DFT results

ZrHfTi2O8 [P-1], +2% biaxial strain in the (001) plane by PBE => lattice parameter a 4.878 Å, unit-cell parameter b 5.775 Å, c 5.631 Å, density 5.663 g/cm³, mean NN distance 1.992 Å, d_min(Ti–first shell) 1.969 Å
Li7 Sn1 V1 [Cmmm] by PBE => magnetic moment per atom 0.00 μB/atom
Hf1 Nb1 O6 Pb2 [P4/mmm] by PBEsol => mean atomic volume 13.5 Å³/atom
ordered Si0.5Ge0.5 [P3m1], +3% biaxial strain in the (0001) plane by PBEsol => mean atomic volume 22.5 Å³/atom
Fe3 Sn1 [Pm-3m] by PBE => Debye temperature derived from elastic moduli 363.6 K
C1 N2 Nb1 Zr2 [P3m1], at 6 GPa by PBE => mean atomic volume 11.6 Å³/atom
Be5 Sc1 [P6/mmm] by RPBE => mean atomic volume 10.7 Å³/atom
C2 Ge1 Pb3 [P3m1], +1.5% biaxial strain in the (0001) plane by LAK => average DOS within approximately ±0.2 eV of the Fermi level 0.228 states/eV per atom
IrPd [P-3m1] by PBEsol => average DOS within approximately ±0.2 eV of the Fermi level 1.256 states/eV per atom
Ag3 Hg1 [Pm-3m] by PBE (remark: without LO-TO splitting) => highest Γ-point phonon frequency 133 cm⁻¹
ordered InP0.25As0.5Sb0.25 [Cm] by PET-MAD-S 1.6+D3(BJ) (machine-learned potential) => Debye temperature derived from elastic moduli 228.2 K
Al1 As4 B1 Ga2 [Pm], -0.75% uniaxial strain along [100] by PBE => lattice parameter a 5.524 Å, unit-cell parameter b 3.889 Å, c 7.831 Å, density 4.707 g/cm³, mean NN distance 2.297 Å, d_min(Al–first shell) 2.439 Å
Al1 C1 Ni3 [Pm-3m] by rSCAN => average DOS within approximately ±0.2 eV of the Fermi level 0.393 states/eV per atom
21R-SiC, +1% biaxial strain in the (0001) plane by PBEsol => theoretical VBM–CBM gap 1.69 eV; vs lab value: unstrained SiC (21R, R3m): band gap = 2.86 eV (4.2 K, indirect, exciton gap (exciton binding energy not added))
ordered Ta1.5Nb0.5O5 [Cm], +1.5% biaxial strain in the (100) plane by PBEsol => longest center-to-vertex distance in the Nb coordination polyhedron 2.259 Å, strain perpendicular to the (100) plane -1.335 %
Mo1 Ti1 [Pm-3m] by WC => theoretical VBM–CBM gap 0.00 eV